DFT results

trigonal ordered WS₁.₅Te₀.₅ (P3m1) by PBE => calculated energy gap 0.51 eV